Simulation summary

According to r²SCAN, As2O8Rb3Y (#164) has an ε_elec from r2SCAN of 2.81.